DFT results

Compound  Space group  Method  Root-mean-square displacement of F along one axis at 298 K by r2SCAN [Å]
CaZn2F6  P-31m, no. 162  r2SCAN, harmonic  0.115